Calculated properties

| Formula | System | Method | Total IAO charge on the outer water molecules [e] |
|---|---|---|---|
| monocation [Bi(C2H3O2)(OH)(H2O)4]⁺ in water solution | pentagonal pyramidal, singlet, ligand bound by 1 carboxyl O; ligand, in any protonation state: acetate | ωB97M-V/SMD//B3LYP-D4 with 12 explicit outer waters | 0.23 |
| monocation [Au(CH3N5)2(OH)2]⁺ in water solution | square planar, singlet, ligand bound by 2 ring N, protonated at ring N ×2; ligand, in any protonation state: 5-aminotetrazolate | ωB97M-V/SMD//B3LYP-D4 with 12 explicit outer waters | 0.20 |